First-principles data

We ran r2SCAN meta-GGA on a neutral Ge-on-Si antisite defect (Ge_Si) (next to 1 C) in Si2CGe in #160 (calculated in a cell of 28 atoms) and found that its density of states within about 0.4 eV of the Fermi level is 0.083 states/eV per atom.

We ran DFT (PBE) on a neutral Ta vacancy in Ta2NbAl9 in C2/m (36-atom cell) and found that its density of states within about 0.4 eV of the Fermi level is 0.194 states/eV per atom.

We ran DFT (PBEsol) on a neutral Ti-site vacancy (V_Ti) in Sc2AgTiN4 in #187 (calculated in a cell of 32 atoms) and found that its density of states within about 0.4 eV of the Fermi level is 0.311 states/eV per atom.

When HfZr2N3 in #164 is calculated with WC, the density of states within about 0.4 eV of the Fermi level is 0.318 states/eV per atom.

When As incorporated on the Ge sublattice (As_Ge) (site 2 of 5) in ordered Sn0.5Ge0.5 in #44 (x_As = 20%) is calculated with DFT-LDA, the density of states within about 0.4 eV of the Fermi level is 0.281 states/eV per atom.

We ran DFT (PBE) on TiCd in #129 and found that its density of states within about 0.4 eV of the Fermi level is 0.653 states/eV per atom.

When B substituting for C in Li2CSe3 in P63/mcm (16.7% B) is calculated with DFT (PBE) (remark: doubtful), the density of states within about 0.4 eV of the Fermi level is 0.212 states/eV per atom.

When a neutral Ag-site vacancy (V_Ag) in silver subfluoride (Ag2F) in #164 (calculated in a cell of 27 atoms) is calculated with DFT (PBEsol), the density of states within about 0.4 eV of the Fermi level is 0.117 states/eV per atom.

We ran DFT (PBEsol) on Au3Mg2 in #164 and found that its density of states within about 0.4 eV of the Fermi level is 0.328 states/eV per atom.

We ran r2SCAN meta-GGA on N incorporated on the C sublattice (N_C) (next to 3 Nb and 2 Ta) in ordered Ta0.5Nb0.5C in #174 (x_N = 16.7%) (remark: doubtful: the cell's symmetry or starting geometry may have kept it from a lower structure) and found that its density of states within about 0.4 eV of the Fermi level is 0.461 states/eV per atom.

We ran GFN1-xTB (tight binding) on the neutral W self-interstitial (W_i) in WZrS4 in #187 (calculated in a cell of 24 atoms) and found that its density of states within about 0.4 eV of the Fermi level is 0.451 states/eV per atom.

We ran LAK on HfSiGe in #22 and found that its density of states within about 0.4 eV of the Fermi level is 0.280 states/eV per atom.

We ran DFT (PBEsol) on IrPtSi2 in #31 and found that its density of states within about 0.4 eV of the Fermi level is 0.149 states/eV per atom.

We ran optB88-vdW on Hf2ZrSe3Te3 in #8 and found that its density of states within about 0.4 eV of the Fermi level is 0.172 states/eV per atom.

We ran rSCAN on Fe2P-type Pt2Ge in #189 and found that its density of states within about 0.4 eV of the Fermi level is 0.211 states/eV per atom.

When Sr incorporated on the Ca sublattice (Sr_Ca) in CaIn2 in #194 (1 out of 12) is calculated with DFT (PBE), the density of states within about 0.4 eV of the Fermi level is 0.205 states/eV per atom.

When Se incorporated on the As sublattice (Se_As) in RhAsI in #156 (1 out of 9) is calculated with rev-vdW-DF2, the density of states within about 0.4 eV of the Fermi level is 0.421 states/eV per atom.

We ran DFT-LDA on Te incorporated on the Se sublattice (Te_Se) (next to 3 Ta) in TaWSe4 in #187 (1 out of 16) and found that its density of states within about 0.4 eV of the Fermi level is 0.371 states/eV per atom.

We ran DFT (PBEsol) on In substituting for Sn (site 8 of 10) in Sn5Ge in P1 (1 in 20) and found that its density of states within about 0.4 eV of the Fermi level is 0.175 states/eV per atom.

When Ge incorporated on the Si sublattice (Ge_Si) in ThSiS in #139 (1 out of 10) is calculated with r2SCAN meta-GGA (remark: doubtful), the density of states within about 0.4 eV of the Fermi level is 0.176 states/eV per atom.

We ran DFT (PBE) on a neutral Mg vacancy in YMgBiSb in P4/nmm (32-atom cell) (remark: doubtful) and found that its density of states within about 0.4 eV of the Fermi level is 0.413 states/eV per atom.

We ran r2SCAN meta-GGA on TaNb3C4 in Pm-3m and found that its density of states within about 0.4 eV of the Fermi level is 0.341 states/eV per atom and its energy of mixing from TaC and NbC in the Fm-3m structure is -1.033 meV/atom.

When a neutral C-site vacancy (V_C) in yttrium nickel borocarbide in #139 (calculated in a cell of 30 atoms) is calculated with DFT (PBEsol), the density of states within about 0.4 eV of the Fermi level is 0.408 states/eV per atom.

When a neutral Nb-site vacancy (V_Nb) in NbMo in #65 (calculated in a cell of 32 atoms) is calculated with DFT (PBE), the density of states within about 0.4 eV of the Fermi level is 0.784 states/eV per atom.

When Ir4In5Ga3 in P-43m is calculated with TPSS, the density of states within about 0.4 eV of the Fermi level is 0.441 states/eV per atom.

When a neutral As-site vacancy (V_As) (site 2 of 4) in AgCu3As4S4 in #6 (calculated in a cell of 24 atoms) is calculated with DFT (PBE), the density of states within about 0.4 eV of the Fermi level is 0.232 states/eV per atom.

When a neutral Mo vacancy in NbMoAl10 in R-3 (48-atom cell) is calculated with r2SCAN meta-GGA, the density of states within about 0.4 eV of the Fermi level is 0.247 states/eV per atom.

When W incorporated on the Mo sublattice (W_Mo) in TaMoSe4 in #187 (-0.75% biaxial strain in the (0001) plane, 1/4 doping) is calculated with r2SCAN+rVV10, the density of states within about 0.4 eV of the Fermi level is 0.348 states/eV per atom.

When a neutral Hf-site vacancy (V_Hf) in ZrTiHf2C2N2 in #123 (calculated in a cell of 32 atoms) is calculated with r2SCAN+SOC, the density of states within about 0.4 eV of the Fermi level is 0.238 states/eV per atom.

We ran GFN1-xTB (tight binding) on a neutral lattice vacancy (V_Ge) in germanium in #141 (+1% biaxial strain in the (001) plane, 32-atom supercell) and found that its density of states within about 0.4 eV of the Fermi level is 0.294 states/eV per atom.

We ran DFT (PBEsol) on P incorporated on the C sublattice (P_C) in HfZrCN in #160 (1 out of 7) and found that its density of states within about 0.4 eV of the Fermi level is 0.251 states/eV per atom.

We ran r2SCAN meta-GGA on CaIrO3 in Cmcm and found that its density of states within about 0.4 eV of the Fermi level is 0.308 states/eV per atom, its spin polarisation near the Fermi level is -43.31 % and its largest spin moment on one atom is 0.447 μB.